Calculated properties

Within mBJ, rhombohedral ordered MgS₀.₅Se₀.₅ in No. 166 (-2.4% biaxial strain in the (11-20) plane) is found to have a conduction-band effective mass of 0.37 m₀.
monoclinic Ta₃W₄Ag in No. 6 was studied in EAM (force field) (remark: without LO-TO splitting), where its maximum zone-center phonon frequency (no LO-TO splitting) equals 205 1/cm.
RuCoNiSi6 in P3m1 (at 5 GPa) was studied in DFT (PBE), where its calculated energy band gap equals 0.00 eV.
orthorhombic ReFePtNi in No. 47 (on the lattice of MnFePtNi) was studied in DFT (PBE), where its net magnetization equals 0.62 Bohr magnetons per atom.